At the transition-state theory on HSE06-D3(BJ)//r²SCAN+rVV10 with a ωB97M-V cluster correction level, the etch step (*O)3SiF + H2O(g) → (*O)2SiF(OH) + *OH (H2O breaking the Si-O back bond) on α-quartz SiO2(10-10) with 7.6 vicinal silanols per nm² (1.31 nm² cell) (remark: r2SCAN+rVV10 missed its lab check on barriers) shows a log10 reaction rate (s⁻¹ per free site, from gas, 1 Torr, 250 °C) of -7.5, a log10 reaction rate (s⁻¹ per free site, from gas, 1 Torr, 600 °C) of -3.8, a log10 of the elementary-step rate constant in s⁻¹ from the adsorbed state at T = 25 °C of -15.1, a log10 of the elementary-step rate constant in s⁻¹ from the adsorbed state at T = 250 °C of -3.5 and a log10 of the elementary-step rate constant in s⁻¹ from the adsorbed state at T = 600 °C of 2.6.